Calculated properties

compound	symmetry	method	result
cubic NbLi₃O₄	No. 215	r2SCAN	net spin moment 0.00 μB per atom
RbCo2TaS4	Cm	r2SCAN+rVV10	atomic volume 27.1 Å^3/atom
full-Heusler SnHgBa₂	-	r2SCAN+rVV10	incompressibility 30 GPa
cubic perovskite MoNaO₃	-	r2SCAN	formation energy per atom -2.19 eV/atom